Computed values

DFT-PBEsol run on monoclinic PbHf3O7 (P21/m) finished: average electron effective mass = 0.82 m0
DFT-PBEsol run on monoclinic CoS2Cl2 (C2/m) (remark: doubtful) finished: average electron effective mass = 0.70 m0
DFT-PBEsol run on orthorhombic Sc2NbVO8 (Amm2) (remark: doubtful) finished: average electron effective mass = 1.34 m0
DFT-PBEsol run on Ag2Al2SO3 (C2) finished: average electron effective mass = 0.26 m0
DFT (LDA) run on MgCdHgTe3 (Cm) finished: average electron effective mass = 0.05 m0
r²SCAN+D3(BJ)+SOC run on Bi2Sb2S3Te3 (Pm), sheet, 1 layer finished: average electron effective mass = 0.22 m0
TASK run on monoclinic Be8Se5O3 (Cm) finished: average electron effective mass = 0.43 m0
DFT (r2SCAN) run on monoclinic Mg2La2N2SO (Pm) finished: average electron effective mass = 0.50 m0
DFT (r2SCAN) run on rhombohedral Al5GaN5P (R3) finished: average electron effective mass = 0.27 m0
vdW-DF2 run on trigonal CsSrSbBr6 (P312) finished: average electron effective mass = 1.00 m0
DFT-PBEsol run on BPSe4 (I-4) finished: average electron effective mass = 0.82 m0
DFT-PBEsol run on triclinic Be2Si2PSbAs2 (P1) (remark: doubtful: the gap is so narrow that the bands may be inverted) finished: average electron effective mass = 0.19 m0
HISS run on tetragonal Rb2PdH4 (I4/mmm) finished: average electron effective mass = 0.87 m0
DFT (r2SCAN) run on trigonal BaTa2O6 (P-31m) (remark: doubtful) finished: average electron effective mass = 2.24 m0
DFT (LDA) run on LiNbO3-type MgTiO3 finished: average electron effective mass = 1.84 m0
DFT-PBEsol run on monoclinic Mg2TaN3 (C2/m) finished: average electron effective mass = 0.38 m0